DFT results

According to CHGNet 0.3.0 (machine-learned potential), CrWN2 (Cm) (-2.25% biaxial strain in the (001) plane) has a cell volume per atom of 9.3 Å³/atom.
According to TM, HfPdBi (P-62m) has a cell volume per atom of 20.4 Å³/atom.
At the HSE06 level, NaBe4P3 (R-3m) (on the lattice of NaBe4As3) shows a calculated direct band gap of 2.652 eV.
At the SCAN level, lanthanum orthophosphate (I4$_{1}$/a) (remark: doubtful: it includes the strain energy of another functional's geometry) shows a formation energy from the elements of -3.35 eV/atom. When LaPO4 (monoclinic, P21/c) is measured, the formation enthalpy is -1912.5 kJ/mol (298 K).